Crystal & Space group & Case & Theory & Remark & Result \\
\hline
Mg5Sc4 & No. 139 & V_Mg^{×} defect (next to 6 Mg and 6 Sc), supercell of 27 atoms & HISS & doubtful: the average over energy may be far from the value at the Fermi level itself, and can even change the other way & electronic density of states near the Fermi level (within about 0.4 eV) 0.641 states/eV per atom \\
Hf3WPd4Si4 & Pm & - & PBEsol & - & ρ_calc 11.38 g/cm^3; mean NN distance 2.506 Å; cell parameter a 6.444 Å; unit-cell edge length b 3.816 Å; cell parameter along the c axis 7.462 Å; cell angle beta (conventional cell) 90.62 deg \\
BiCaPd3 & No. 74 & Pd_Bi^{×} defect, vs. pure elements, 30 atoms/cell & PBEsol & - & E_f 0.65 eV \\
Rb3LuF6 & C2/m & (010) surface, 9.9 Å film & PBEsol & - & ionization energy 6.63 eV \\
Sc2Se3 (scandium(III) selenide) & No. 166 & - & rVV10 & - & conduction-band effective mass 0.63 m_0 \\
BaCaMn2O5 & No. 123 & Ca_Mn^{×} defect, supercell of 36 atoms & BEEF-vdW & not the ground state & electronic density of states near the Fermi level (within about 0.4 eV) 0.170 states/eV per atom; spin polarization P close to the Fermi level 76.41 %; total spin moment ms of the cell 27 μB; largest on-site spin moment 3.602 μB \\
LiH2N & - & Ni substituting for Li in a sheet, 25% Ni & PBEsol & - & E_vac − E_CBM 3.69 eV \\
Mg3N2 & Ia-3 & Mn substituting for Mg, 1 in 24 & PBEsol & - & total spin moment ms of the cell 5 μB; largest on-site spin moment 3.721 μB \\
AgMnSe2 & No. 160 & Mg_Mn defect, 1/7 substitution & r2SCAN & not the ground state & energy of substitution -0.74 eV \\
SrZn3(100) surface & No. 59 & 4.3-Å-thick slab & HSE06 & doubtful & electronic density of states near the Fermi level (within about 0.2 eV) 0.523 states/eV per atom \\
AuInSn2(11-20) surface & No. 160 & 8.7-Å-thick slab & PBEsol & doubtful & electronic density of states near the Fermi level (within about 0.2 eV) 0.401 states/eV per atom \\
Co3Rh & No. 166 & - & r2SCAN & - & ΔHf 0.03 eV per atom \\